Simulation summary

Q: What does r²SCAN give for Au4CuIn2Sn (space group Pmm2)?
A: The cell volume per atom is 20 Å³/atom.